DFT results

Compound & Symmetry & Functional & r2SCAN band gap without spin-orbit coupling [eV] & observed \\
\hline
monoclinic C$_{12}$H$_{18}$N$_4$O$_6$ & P2$_1$/c, No. 14 & DFT (r2SCAN) & 2.42 & - \\
KLi2ScCl6 & R3 & DFT (r2SCAN) & 4.49 & - \\
rhombohedral Ba$_2$PI & R-3m, No. 166 & DFT (r2SCAN) & 1.50 & - \\
monoclinic Ca$_4$SbAsBr$_2$ & P2/m, No. 10 & DFT (r2SCAN) & 1.32 & - \\
monoclinic Ba$_4$AgGaS$_6$ & P2$_1$/c, No. 14 & DFT (r2SCAN) & 2.29 & - \\
rhombohedral Cs$_2$Rb$_2$KCuSb$_2$ & R-3m, No. 166 & DFT (r2SCAN) & 1.35 & - \\
SrCeBr6 & C2/c & DFT (r2SCAN) & 1.40 & - \\
orthorhombic Rb$_2$SeS$_2$ & Cmc2$_1$, No. 36 & DFT (r2SCAN) & 1.37 & - \\
monoclinic BaSn$_5$Te$_6$ & C2/m, No. 12 & DFT (r2SCAN) & 0.60 & - \\
SrMgO2 & Pnma & DFT (r2SCAN) & 4.38 & - \\
monoclinic C$_7$H$_8$O$_2$ & P2$_1$/c, No. 14 & DFT (r2SCAN) & 4.91 & - \\
C10H24Br3HgN & P-1 & DFT (r2SCAN) & 3.22 & - \\
rhombohedral LaAsO$_3$ & R3m, No. 160 & DFT (r2SCAN) & 4.40 & - \\
monoclinic Sr$_3$UN$_4$ & P2/c, No. 13 & DFT (r2SCAN) & 1.49 & - \\
hexagonal NaMg$_4$Os$_2$H$_{13}$ & P6$_3$/mmc, No. 194 & DFT (r2SCAN) & 3.68 & - \\
monoclinic CsHg$_2$Br$_5$ & P2$_1$/m, No. 11 & DFT (r2SCAN) & 2.24 & - \\
Sr2AsI & R-3m & DFT (r2SCAN) & 1.76 & - \\
monoclinic HgS$_2$O$_7$ & P2$_1$/c, No. 14 & DFT (r2SCAN) & 3.36 & - \\
rhombohedral As$_2$Te$_2$S & R-3m, No. 166 & DFT (r2SCAN) & 0.78 & - \\
triclinic C$_{20}$H$_{12}$N$_2$O$_8$ & P-1, No. 2 & DFT (r2SCAN) & 1.03 & - \\
Li2BaGeTe4 & I-42m & DFT (r2SCAN) & 0.48 & - \\
MgSe & P42/mnm & DFT (r2SCAN) & 3.32 & MgSe (zinc blende, F-43m): band gap = 4.05 eV (300 K) \\
monoclinic C$_4$H$_8$ClN & P2$_1$/c, No. 14 & DFT (r2SCAN) & 5.87 & - \\
triclinic C$_{11}$H$_{15}$N$_3$O$_3$S & P-1, No. 2 & DFT (r2SCAN) & 3.13 & - \\